We ran PBEsol on Al3InN4 in Pm-3m and found that its energy of mixing from AlN and InN in the Fm-3m structure is 255.5 meV/atom.
When AlInN2 in P4/mmm is calculated with PBE (remark: doubtful: it includes the strain energy of another functional's geometry), the energy of mixing from AlN and InN in the Fm-3m structure is 309.0 meV/atom.